RPBE predicts that N(0.25 ML)/Co(0001) (remark: the added element's arrangement is assumed) has a d-band centre of top-layer Co relative to the Fermi level of -1.47 eV.